Rh(acac)(CO)₂(ads) → Rh(acac)(CO)(ads) + CO(ads) on Rh(211) at a precoverage of 11.2 B nm⁻² (1.78 nm² cell, acac: acetylacetonate) was studied in r2SCAN+rVV10//rev-vdW-DF2 (remark: the same calculation in rev-vdW-DF2 missed its lab check on clean surfaces' barriers; the surface itself rearranges; the slab's lower magnetic state isn't used), where its energy barrier for the surface reaction from the adsorbed initial state equals 0.17 eV and its transition-state energy relative to the gas-phase reactant equals -3.69 eV.
Within rev-vdW-DF2, the reaction H₂* → 2 H* on Ir(111) precovered with 2.5 Me-amd per nm² (1.61 nm² cell, Me-amd: N,N'-dimethylacetamidinate) (remark: this method missed its lab check on clean surfaces' barriers; the saddle is mainly another motion than the bond's breaking) is found to have an energy barrier for the surface reaction from the adsorbed initial state of 0.23 eV, a reverse reaction barrier with respect to separately adsorbed products of 1.11 eV and a transition-state energy relative to the gas-phase reactant of 0.13 eV.
Within RPBE//rev-vdW-DF2, the reaction AlH2(CH2CHCH2)* → AlH(CH2CHCH2)* + H* on Al-terminated NiAl(100) is found to have an energy barrier for the surface reaction from the adsorbed initial state of 0.49 eV and a transition-state energy relative to the gas-phase reactant of -1.82 eV.
Within RPBE//rev-vdW-DF2, the surface reaction cyclo[CH₂CH₂CH₂CH₂CH₂CH₂](ads) → cyclo[CH₂CH₂CH₂CH₂CH₂CH](ads) + H(ads) on RuAl(110) with mixed Al/Ru termination (remark: the reactant is unbound in this method, so this means little) is found to have an energy barrier for the surface reaction from the adsorbed initial state of 0.93 eV.